When a neutral Ca vacancy in SrCaAsI in Pmm2 (32-atom cell) is calculated with r2SCAN meta-GGA, the maximum atomic displacement in the host lattice is 2.508 Å.

When neutral interstitial Te in ordered W0.25Mo0.75Se0.5Te1.5 in Pmm2 (24-atom cell) is calculated with rev-vdW-DF2, the maximum atomic displacement in the host lattice is 2.838 Å.

We ran GGA-PBE on a neutral Li interstitial in InGa2AlO6 in Cm (30-atom cell) and found that its maximum atomic displacement in the host lattice is 0.390 Å.

We ran GGA-PBEsol on the neutral H interstitial in HfGeSi4N8 in I-4 (28-atom cell) and found that its maximum atomic displacement in the host lattice is 0.334 Å.